Calculated properties

SnGeO₄ (space group No. 14), -0.8% biaxial strain in the (001) plane
functional: PET-MAD-S 1.6 (machine-learned potential)
remark: without LO-TO splitting
highest phonon wavenumber at q = 0 (without LO–TO splitting): 755 cm^-1